{"compound": "fcc Ir", "space_group": "Fm-3m", "system": "Ge substituting for Ir, 1 in 27", "method": "r2SCAN", "substitution energy E_sub [eV]": 0.68}
{"compound": "NiAs-type SeTi", "system": "substitutional lead impurity at the titanium site (PbTi), 1 in 18", "method": "AM05", "remark": "doubtful: it includes the strain energy of another functional's geometry", "substitution energy E_sub [eV]": 4.34}
{"compound": "tetragonal La2YSb2 (lanthanum yttrium antimonide)", "space_group": "P4/mbm", "system": "substitutional gallium impurity at the antimony site (GaSb), 1 in 16", "method": "r2SCAN+SOC", "remark": "doubtful: it includes the strain energy of another functional's geometry", "substitution energy E_sub [eV]": 1.36}
{"compound": "InAl3PAs3", "space_group": "Pmm2", "system": "Zn substituting for In, 1 in 4", "method": "r2SCAN", "substitution energy E_sub [eV]": 0.72}
{"compound": "B20 CoSi", "system": "substitutional gold impurity at the silicon site (AuSi), 1 in 16", "method": "PET-OMat-S (machine-learned potential)", "substitution energy E_sub [eV]": 2.71}
{"compound": "monoclinic CN7Nb3Ti5", "space_group": "Cm", "system": "substitutional tungsten impurity at the niobium site (WNb) (site 2 of 2), 1 in 6", "method": "TM", "remark": "doubtful: it includes the strain energy of another functional's geometry", "substitution energy E_sub [eV]": 2.01}
{"compound": "orthorhombic Ag2BiSbSe4", "space_group": "Imma", "system": "substitutional iodine impurity at the selenium site (ISe) (next to 3 Ag, 1 Bi and 2 Sb), 1 in 16", "method": "PET-OMat-S (machine-learned potential)", "substitution energy E_sub [eV]": 0.37}
{"compound": "orthorhombic Ru2Si (ruthenium silicide)", "space_group": "Pnma", "system": "substitutional silver impurity at the silicon site (AgSi), 1 in 8", "method": "r2SCAN", "substitution energy E_sub [eV]": 4.17}
{"compound": "tetragonal Sr5Ge3 (strontium germanide)", "space_group": "I4/mcm", "system": "substitutional arsenic impurity at the germanium site (AsGe) (9-fold site), 1 in 12", "method": "MACE-MPA-0 (machine-learned potential)", "substitution energy E_sub [eV]": -0.95}
{"compound": "trigonal Pb3Hf2SnO9 (lead hafnium tin oxide)", "space_group": "P3m1", "system": "substitutional gold impurity at the lead site (AuPb) (site 3 of 3), 1 in 9", "method": "PBEsol", "substitution energy E_sub [eV]": 4.28}
{"compound": "wolframite-type GaTaO4", "space_group": "P2/c", "system": "Al substituting for Ta, 1 in 4", "method": "r2SCAN+rVV10", "substitution energy E_sub [eV]": 5.13}
{"compound": "tetragonal CsSrCl3 (cesium strontium chloride)", "space_group": "P4/mbm", "system": "substitutional iodine impurity at the chlorine site (ICl) (2-fold site), 1 in 18", "method": "LDA", "remark": "doubtful: it includes the strain energy of another functional's geometry", "substitution energy E_sub [eV]": 0.97}
{"compound": "tetragonal Bi2O2Te", "space_group": "I4/mmm", "system": "substitutional beryllium impurity at the bismuth site (BeBi), 1 in 10", "method": "SevenNet-0+D3(BJ) (machine-learned potential)", "substitution energy E_sub [eV]": -0.83}
{"compound": "rhombohedral Ti2NbMo3N6 (titanium niobium molybdenum nitride)", "space_group": "R3", "system": "substitutional arsenic impurity at the nitrogen site (AsN) (site 1 of 2), 1 in 24", "method": "r2SCAN+SOC", "remark": "doubtful: it includes the strain energy of another functional's geometry", "substitution energy E_sub [eV]": 4.55}
{"compound": "Hf4S3Se5", "space_group": "P3m1", "system": "Te substituting for Se (site 4 of 5), 1 in 20", "method": "PET-OMat-S+D3(BJ) (machine-learned potential)", "substitution energy E_sub [eV]": 0.87}
{"compound": "monoclinic GePdSe3", "space_group": "C2/m", "system": "substitutional gallium impurity at the germanium site (GaGe), 1 in 6", "method": "PET-OMat-S (machine-learned potential)", "remark": "doubtful: it includes the strain energy of another functional's geometry", "substitution energy E_sub [eV]": -0.23}
{"compound": "InAl5N3P3", "space_group": "P3m1", "system": "Sb substituting for P (next to 3 Al and 1 In), 1 in 12", "method": "r2SCAN+SOC", "substitution energy E_sub [eV]": 2.41}
{"compound": "Y4PtGa12", "space_group": "Im-3m", "system": "Si substituting for Ga (12-fold site), 1 in 24", "method": "PBEsol", "remark": "doubtful", "substitution energy E_sub [eV]": 0.35}
{"compound": "MoSi2-type AlCr2", "system": "substitutional titanium impurity at the chromium site (TiCr), 1 in 18", "method": "HSE06", "substitution energy E_sub [eV]": -0.85}
{"compound": "trigonal HfTaNbC3 (hafnium tantalum niobium carbide)", "space_group": "P3m1", "system": "substitutional silicon impurity at the carbon site (SiC) (site 5 of 6), 1 in 24", "method": "HSE06", "substitution energy E_sub [eV]": 2.38}
{"compound": "tetragonal V2Ir3Zn intermetallic", "space_group": "P4/mmm", "system": "substitutional aluminum impurity at the zinc site (Al(Zn)), 1 in 4", "method": "PET-OMAD-S (machine-learned potential)", "substitution energy E_sub [eV]": -1.24}
{"compound": "triclinic B2S5Sr2", "space_group": "P1", "system": "substitutional barium impurity at the strontium site (BaSr) (8-fold site), 1 in 8", "method": "MACE-MPA-0 (machine-learned potential)", "substitution energy E_sub [eV]": 0.05}
{"compound": "monoclinic NiAuTe4 (nickel gold telluride)", "space_group": "P2/m", "system": "substitutional aluminum impurity at the gold site (AlAu), 1 in 4", "method": "MACE-MPA-0 (machine-learned potential)", "substitution energy E_sub [eV]": -0.40}
{"compound": "monoclinic Pd3NiSe8 (palladium nickel selenide)", "space_group": "C2/m", "system": "substitutional chlorine impurity at the selenium site (ClSe) (site 2 of 3), 1 in 24", "method": "LDA", "remark": "doubtful: it includes the strain energy of another functional's geometry", "substitution energy E_sub [eV]": -0.28}
{"compound": "tetragonal Co2LaPSi", "space_group": "I4mm", "system": "substitutional selenium impurity at the phosphorus site (SeP), 1 in 5", "method": "AM05", "remark": "doubtful: it includes the strain energy of another functional's geometry", "substitution energy E_sub [eV]": 1.00}
{"compound": "CsNO2", "space_group": "P3121", "system": "Ra substituting for Cs, 1 in 9", "method": "HSE06", "remark": "doubtful: it includes the strain energy of another functional's geometry", "substitution energy E_sub [eV]": -0.08}
{"compound": "tetragonal GeO4Zn2", "space_group": "I4_1/amd", "system": "substitutional tin impurity at the germanium site (SnGe), 1 in 4", "method": "PET-OMat-S+D3(BJ) (machine-learned potential)", "substitution energy E_sub [eV]": 0.56}
{"compound": "monoclinic Ca2IrGaO6 (calcium iridium gallium oxide)", "space_group": "C2/m", "system": "substitutional silicon impurity at the gallium site (SiGa), 1 in 4", "method": "r2SCAN+rVV10", "substitution energy E_sub [eV]": -2.54}
{"compound": "monoclinic LaY2In3Te6 (lanthanum yttrium indium telluride)", "space_group": "C2/m", "system": "substitutional chlorine impurity at the tellurium site (ClTe) (site 2 of 2), 1 in 18", "method": "PBEsol", "substitution energy E_sub [eV]": -0.57}
{"compound": "monoclinic V5S8 (vanadium sulfide)", "space_group": "C2/m", "system": "substitutional chlorine impurity at the vanadium site (Cl(V)) (site 3 of 3), 1 in 10", "method": "MACE-MPA-0 (machine-learned potential)", "substitution energy E_sub [eV]": 4.58}
{"compound": "monoclinic Hg3Zn4Te7 (mercury zinc telluride)", "space_group": "Cm", "system": "substitutional copper impurity at the zinc site (CuZn) (site 4 of 4), 1 in 12", "method": "PET-OMat-S (machine-learned potential)", "substitution energy E_sub [eV]": 0.82}
{"compound": "TiNbCN", "space_group": "I41md", "system": "Sb substituting for Nb, 1 in 8", "method": "HSE06", "substitution energy E_sub [eV]": 6.77}